DFT results

Crystal & System & Functional & Remark & Result \\
\hline
reaction Ir(C2H4)2(acac)* → Ir(C2H4)2* + acac* on Ir(111) precovered with 7.4 O per nm² & 1.61 nm² cell, acac: acetylacetonate & harmonic transition-state theory on optB88-vdW//rev-vdW-DF2 & the same calculation in rev-vdW-DF2 missed its lab check on clean surfaces' barriers; may be too fast, as any rise to the separated fragments isn't counted & log10 of the forward rate constant in s⁻¹ at 200 °C 5.6; log10 of the forward rate constant in s⁻¹ at 300 °C 7.4; log10 of the forward rate constant in s⁻¹ at 400 °C 8.6; base-10 logarithm of the reaction probability per incident gas molecule at 300 °C, if not blocked by the layer -0.2 \\
the reaction cyclo[C(CHCH2)CHCHCHCH]* + O* → cyclo[C(CHCH)CHCHCHCH]* + OH* on Rh(100) & - & harmonic transition-state theory on optB88-vdW//rev-vdW-DF2 & the same calculation in rev-vdW-DF2 missed its lab check on barriers & log10(kf/s⁻¹) at 200 °C, per site at unit coverages 0.2; log10(kf/s⁻¹) at 300 °C, per site at unit coverages 2.4; log10(kf/s⁻¹) at 400 °C, per site at unit coverages 3.9; log10 of the reverse rate coefficient in s⁻¹ per surface site at 300 °C, for unit coverages of the reacting species 3.0 \\